Simulation summary

Formula  Space group  System  Functional  Remark  Result
O at a subsurface interstitial site of Ru(101̄1)  -  1.5 × 10¹⁴ O atoms/cm², most stable position down to a depth of 2.15 Å  rev-vdW-DF2  -  height of O above the clean surface's top atoms -0.67 Å; distance from O to the nearest Ru 1.91 Å; Bader charge of O -0.92 e
Au  Fm3̄m, #225  vacancy-assisted osmium migration, on the Au sublattice, in a pair with one Au vacancy  DFT (r2SCAN)  -  Bader charge of Os (at the transition state) 0.43 e; magnetic moment of Os (at the transition state) 2.13 μB; relaxation volume (at the transition state) -4.0 Å³; shortest Os-Au distance (at the transition state) 2.68 Å
unmodified RuAl (110) surface  -  ordered monolayer of the phosphonic acid C8H19O3P (R-PO(OH)2 → RPO3H* + ½ H2, R = octyl), molecular coverage 3.99 nm⁻², 1 per periodic cell  rev-vdW-DF2  this kind of calculation missed its lab check; r2SCAN+rVV10's magnetism here may be an artefact  monolayer thickness (from the uncoated surface's top atom to the molecules', not counting H) 10.1 Å
Pd at the Σ19 (116)[1-10] symmetric tilt grain boundary in bcc Mo  -  one solute atom per 0.61 nm²  DFT (PBEsol)  only its sign in r2SCAN was checked against measurements  Rice-Wang change in the work of separation per solute atom (negative if embrittling) (solute left where the cleavage finds it) -0.53 eV